DFT results

Mo–acac bond cleavage in Mo(acac)2 adsorbed on Mo(321) yielding surface-bound Mo(acac) and acac fragments, acac: acetylacetonate
functional: rev-vdW-DF2
remark: an earlier saddle may be higher
TS Mo···C distance (bond cleavage): 2.74 angstrom
magnitude of the TS imaginary frequency with the slab atoms held fixed: 61 cm^-1
transition-state net Bader charge of the adsorbate: -1.76 e
zero-point energy correction to the forward activation energy: 0.03 eV

a-HfO2 with 6.7 F/nm², reaction Hf* + F* + HBr(g) → HfBr* + HF(g) at a top Hf atom (originally bonded to 5 F and 1 O), lateral cell area of 1.19 nm²
functional: ωB97M-V//r2SCAN+rVV10
remark: not checked against measurements; one patch of a glass that a learned potential made; the surface is metastable, as it has a lower form
ΔE_rxn for the ligand-uptake step: 0.10 eV